Simulation summary

Crystal	Symmetry	Case	Functional	Remark	Result
N occupying an interstitial site at the CsCl-type RuAl Σ5 (210)/[001] symmetric tilt grain boundary	-	2.51 at/nm² of solute	PBEsol + Landauer transport	the same calculation in r2SCAN missed its lab check on pure metals' clean boundaries; may not be converged	segregation-induced change in GB specific resistance 0.53 fΩ m²; specific resistance 2.22 fΩ m²; average electron reflection coefficient 74.9 %; Landauer conductance per unit area 0.3366 ×10¹⁵ S/m²
dried non-crystalline SiO2 featuring exposed, strained Si sites and free OH groups at an areal density of 1.4 nm⁻²	-	reaction Ru(tmm)(CO)3 → Ru(tmm)(CO)2* + CO (Ru(tmm)(CO)3 = tricarbonyl(trimethylenemethane)ruthenium) at a full inhibitor layer of aniline (bound by aniline → C6H6N* + H*; 1.4 per nm²), slab cell with a surface area of 1.45 nm²	r2SCAN+rVV10	not checked against measurements; one patch of a glass that a learned potential made; the slab has a lower form	ΔE_rxn (separated reactants → adsorbed products) 0.67 eV; reaction energy to the fully separated products, referenced to the separated reactants 0.80 eV
Ta substituting for Al at the Σ5 (210)[001] symmetric tilt grain boundary in L12 Al3Sc	-	one solute atom per 1.12 nm²	PBEsol	not checked against measurements	segregation energy at the most stable site, relative to a substitutional site in bulk Al3Sc (negative = favorable segregation) -0.68 eV
Zr4Al3	#191	vacancy-mediated Zr self-diffusion jump, Zr(2e) → Zr(2d) jump, length 3.4 Å, vector (0.33, 0.67, 0.24) in fractional coordinates	r2SCAN	not checked against measurements	activation barrier for the jump 1.80 eV; reverse barrier height E_b(reverse) 3.19 eV
adsorbed SiH on the (0001) surface of ruthenium	-	lateral cell area: 1.02 nm²	rev-vdW-DF2	-	work function for an areal density of 1.0 adsorbates per nm² 5.19 eV; Δq_Bader per adsorbate (mean, negative for electron gain) at 1.0 nm⁻² 0.44 e; work function for an areal density of 5.9 adsorbates per nm² 4.61 eV; Δq_Bader per adsorbate (mean, negative for electron gain) at 5.9 nm⁻² 0.46 e; work function for an areal density of 7.9 adsorbates per nm² 4.42 eV; Δq_Bader per adsorbate (mean, negative for electron gain) at 7.9 nm⁻² 0.48 e
bare Ag(111)	-	ordered monolayer of the phosphonic acid C4H11O3P (R-PO(OH)2 → RPO3H* + ½ H2, R = butyl), 3.47 molecules per nm², 1 per cell	optB88-vdW on rev-vdW-DF2 geometries	not checked against measurements	SAM formation energy per molecule vs the unfunctionalized surface and gas-phase precursor (negative if exothermic) -1.60 eV
CH2CHC adsorbed on the mixed cobalt/silicon-terminated (100) face of CoSi already covered with 9.4 SiCl species per square nanometer	-	lateral cell area: 1.17 nm²	rev-vdW-DF2	the layer rearranges into a higher form than its reference, and a lower one may exist	net adsorbate charge (Bader partitioning of the electron density) -1.52 e; ΔΦ_ads -0.11 eV; highest harmonic wavenumber of the adsorbate 3174 cm-1
diamond cubic Si	-	V(Si)–Zn(Si) center, charge -1, spin 1/2, about Cs symmetry, nucleus: Si with 3 Si at 2.36 to 2.39 Å and 1 Zn at 2.78 Å, with the most spin	r2SCAN on HSE06 geometries	the isotropic part lacks core polarization	A_iso(²⁹Si) -264 MHz; silicon-29 dipolar hyperfine coupling constant (A∥ − A_iso)/2 -20.9 MHz
a-InGaZnO4 obtained at a quenching rate of 3 K ps⁻¹	-	O atom (bonded to 2 In and 1 Ga; to 1 In, 1 Ga and 1 Zn without the defect; 3.72 Å from the defect) at an O vacancy (charge 0; the missing O was bonded to 2 In and 1 Zn; nearest metals In at 1.8 Å, In at 1.9 Å, Zn at 2.0 Å, Ga at 3.0 Å and Zn at 3.4 Å)	LAK on r2SCAN geometries	such values missed their lab check; a learned potential made the glass	oxygen-17 quadrupolar coupling C_Q 4.74 MHz
reaction TiF4* + SiH3* → TiF3* + SiH3F* on the Si-terminated C54-TiSi2(111) surface	-	-	harmonic transition-state theory on r2SCAN+rVV10//rev-vdW-DF2	the same calculation in rev-vdW-DF2 missed its lab check on barriers; only an estimate, as no saddle converged	log10 of the site-normalized forward rate constant in s⁻¹ at unit coverages, 200 °C 7.2; log10 of the site-normalized forward rate constant in s⁻¹ at unit coverages, 300 °C 8.0; log10 of the site-normalized forward rate constant in s⁻¹ at unit coverages, 400 °C 8.7; 300 °C reverse rate constant per site at unit coverages, log10(k/s⁻¹) 5.9
gaseous Ga(allyl)2	-	name: bis(allyl)gallium	binary-encounter-Bethe (BEB) theory on Hartree-Fock orbitals with an ωB97M-V threshold	not checked against measurements	k_iz (Maxwellian, T_e = 2 eV) 1.1e-15 m³/s; k_iz (Maxwellian, T_e = 3 eV) 6.2e-15 m³/s; k_iz (Maxwellian, T_e = 5 eV) 3.1e-14 m³/s; k_iz (Maxwellian, T_e = 10 eV) 1.4e-13 m³/s
the aqueous cleavage of the Ga-As bond of Ga(OH)2(H2O)-AsH2 (a cluster model of GaAs) by OH⁻	-	6 further explicit waters, etchant at 1 mol/L, hydrolysis	ωB97M-V/SMD//B3LYP-D4	this method missed its lab check; no saddle was found, so a constrained structure stands in for it; includes the metal's uptake of water; the metal may hold too few waters	Gibbs energy of the first transition state relative to the separated reactants (Ga-As breaks, 25 °C) 22.1 kJ/mol
Ir(111)-(2×2) with 0.25 ML of O in fcc sites	-	surface Ir atom (bonded to 9 Ir, and to Cl of the adsorbate; 1.2 Å below the adsorbate-free surface's top heavy atom; one of 2 alike) beside reacted SiHCl3 (split into Cl2Si (on Ir and O), H (on O) and Cl (on Ir)), surface coverage 0.98 nm⁻²	PBEsol ΔSCF on r2SCAN+rVV10 geometries	its lab check passed, but had no case like this; other products may be lower	Ir 4f7/2 core-electron binding energy (CEBE) from E_F on a scale anchored to one measured line 60.53 eV; ΔE_B(Ir 4f7/2) relative to the substrate line -0.28 eV
Si–O bond-breaking reaction between H2O and the organosilicate low-k model compound Si(OSiH3)2(CH3)-OSiH3 in the aqueous phase	-	associative reaction in pure water with 3 more waters included explicitly	ωB97M-V/C-PCM//B3LYP-D4	this method missed its lab check; in ωB97M-V/SMD it lies below a neighboring minimum, so is no barrier from that side	Gibbs free energy change from the isolated reactants to the second transition state (hydrogen transfer) at 25 °C 114.8 kJ mol⁻¹
bare Si(001)-2×1 surface	-	reaction SiHCl3(g) → SiCl3* + H* (dissociative adsorption; SiCl3 goes to the Ge atom and H to the Si atom) at neighbouring atoms of two dimers in one row (bare Si and bare Ge), lateral cell area of 2.36 nm²	RPBE//r2SCAN+rVV10	not checked against measurements; the path was followed in a higher electronic state	reaction energy ΔE, separated reactants → product -0.89 eV
regular Si-O bond near the interface of orthorhombic Hf0.5Zr0.5O2(100) on amorphous SiO2	-	0.6 Å into the amorphous SiO2 from interface 1, total charge 0, reaction: Si-O + H2 → Si-H + H-O	HISS	one path at one site in one model; may include a change elsewhere in the stack; not checked against measurements	energy of the reaction-path starting point relative to the neutral site and H2 at infinite separation -0.04 eV; transition-state energy, E_TS, with the bare neutral site and H2 in the gas phase as the energy zero 2.78 eV; final-state energy relative to the isolated neutral site and gas-phase H2 2.11 eV
MgCu2	#227	-	TASK	not checked against measurements	product of bulk resistivity and electron mean free path, ρ₀λ, for constant mean free path 7.92 ×10⁻¹⁶ Ω m²
intermediate in the aqueous cleavage of the Si-N bond of Si(OPO(OH)2)(OH)2-NHSiH3 (a cluster model of nitride in phosphoric acid) by HF with H3O⁺	-	3 further explicit waters, etchant at 1 mol/L, its parts already together, associative path; at this point: adduct	B3LYP-D4/C-PCM	-	Si(central)–N(leaving) bond length 1.980 Å; Si–F distance to the incoming group 1.686 Å; bond angle between the newly attached and departing groups 179 deg
dissociative electron capture by Mn(OH)(CO)3 in the gas phase giving Mn(CO)3 + OH⁻	-	-	B2GP-PLYP-D3(BJ)//ωB97X-D3(BJ)	not checked against measurements; the double hybrid and the other functionals disagree; spin-contaminated	reaction threshold energy from thermochemistry at 0 K 3.44 eV
gaseous AlH2(dmpd)	-	dmpd: 2,4-dimethylpentadienyl	ωB97X-D3(BJ)	-	permanent electric dipole moment (μ) 3.09 D
gas-phase dissociative ionization e⁻ + YEtCl2 → YCl2⁺ + C2H5 + 2 e⁻	-	-	CCSD(T)//ωB97X-D3(BJ)	not checked against measurements	reaction threshold energy from thermochemistry at 0 K 9.46 eV
*SiHCl3 → *SiHCl2 + *Cl over Rh(211)	-	-	rev-vdW-DF2	this method missed its lab check; it probably has a faster way to split; the saddle is mainly another motion than the bond's breaking; further bonds break past the saddle	activation energy from the adsorbed reactant 0.08 eV; transition-state energy relative to the gas-phase reactant -0.85 eV
an adlayer of atomic H on Hf/N-terminated HfN(100)	-	1.03 nm² cell	harmonic free energies on optB88-vdW//rev-vdW-DF2	not checked against measurements; rough, and ignores reactions	coverage in equilibrium with 10 Pa of H2 at 200 °C 0.0 per nm²; coverage in equilibrium with 10 Pa of H2 at 300 °C 0.0 per nm²; coverage in equilibrium with 10 Pa of H2 at 400 °C 0.0 per nm²
elementary step CH3C(CH)CH3* → CH3C(C)CH3* + H* on β-Mo2N(001) (Mo/N termination)	-	-	harmonic transition-state theory on optB88-vdW//rev-vdW-DF2	the same calculation in rev-vdW-DF2 missed its lab check on barriers	decadic logarithm of the forward rate coefficient in s⁻¹ at 200 °C 11.6; decadic logarithm of the forward rate coefficient in s⁻¹ at 300 °C 11.9; decadic logarithm of the forward rate coefficient in s⁻¹ at 400 °C 12.2; 300 °C reverse rate constant per site at unit coverages, log10(k/s⁻¹) 6.6
bare SrO-terminated tetragonal SrTiO3(001)	-	etch step CH3Cl(g) → CH3 (on 1 O and 1 Sr) + Cl (on 2 Sr) (CH3Cl breaking its C-Cl bond), A = 1.21 nm² per surface cell	ωB97M-V//r2SCAN+rVV10	not checked against measurements	activation barrier relative to the adsorbed state 1.35 eV; ΔE_TS (relative to the separated reactants) 0.89 eV; reverse barrier 2.83 eV
O diffusion along the coincidence interface of Rh(111) with two sheets of graphene	-	supercell with 13:16 surface unit cells, rotation angle 13.9°, in-plane strains in graphene of -1.6% and -1.6%	RPBE+D4	the same calculation in r2SCAN missed its lab check; an idealized interface; its dispersion energy is unsure	total activation energy for diffusion along [-101] 0.86 eV; total activation energy for diffusion along [1-21] 0.86 eV; activation energy difference relative to bulk diffusion, along the easiest direction -0.58 eV; lowest grain-boundary diffusion activation energy relative to bulk, including the segregation energy -3.91 eV
wurtzite AlN with O on 6.25% of the anion sites and compensating vacancies on 2.08% of the cation sites	-	(0001) film at -2% biaxial strain, Al47N45O3 cell, single domain	PBEsol	not checked against measurements	piezoelectric coefficient e33 1.20 C/m2; piezoelectric coefficient e31 -0.78 C/m2; piezoelectric coefficient e15 -0.48 C/m2; clamped-film piezoelectric coefficient e31,f -1.10 C/m2
CH2C(C)O* + O* → CHC(C)O* + OH* on Mo(321)	-	-	optB88-vdW//rev-vdW-DF2	the same calculation in rev-vdW-DF2 missed its lab check	activation energy relative to the separately adsorbed reactants 1.42 eV
oxidative addition Ni(CO)3(g) + H2O(g) → NiH(OH)(CO)3(g)	-	-	ωB97X-D3(BJ)	-	net charge on the Ni atom in reactant 1 by Hirshfeld partitioning -0.04 e; O–H bond length (reacting bond, second reactant) 0.96 Å; second-reactant Mayer bond order for the O–H bond that undergoes reaction 1.00; Hirshfeld partial charge on the O atom of the second reactant -0.33 e
vacancy-compensated Fe-doped Pca2₁ Hf0.5Zr0.5O2, Fe on 6.25% of cation sites and vacancies on 1.56% of O sites	-	0 GPa, Hf15Zr15Fe2O63 quasirandom supercell, single configuration	r2SCAN+rVV10	not checked against measurements	bulk modulus (Voigt–Reuss–Hill average) 194 GPa; polycrystalline shear modulus in the Hill approximation 102 GPa
In-Ga-Zn oxide (amorphous, 1:3:6 metal atomic ratio)	-	O atom (neighbours Zn at 1.90 Å (which has 3 O), Zn at 1.96 Å (4 O), Zn at 1.97 Å (4 O), Zn at 2.00 Å (4 O); 2.68 Å from the defect) at an O vacancy (charge +2; the missing O was bonded to 1 In and 2 Zn; nearest metals In at 2.1 Å, Zn at 2.3 Å, Zn at 3.0 Å, Ga at 3.3 Å and Zn at 3.4 Å)	r2SCAN with half a core hole	such values missed their lab check; a learned potential made the glass	chemical shift of the O K absorption edge onset vs. the same atom with the defect absent -0.40 eV; change in oxygen K-edge X-ray absorption centroid energy from that of the same atom without the defect -0.23 eV
bare TiN(100)	-	tricarbonyl(trimethylenemethane)ruthenium adsorbed on a full inhibitor layer of trichloro(propyl)silane (bound by Si(nPr)Cl3 → SiC3H7Cl2* + Cl*; 1.7 per nm²), 1.78 nm² cell, gas at 10 Pa	transition-state theory on rev-vdW-DF2//r2SCAN+rVV10	not checked against measurements; with estimated vibrations	log10 of the equilibrium fractional coverage of the molecular (non-dissociated) precursor state at 250 °C, ignoring its reactions -6.5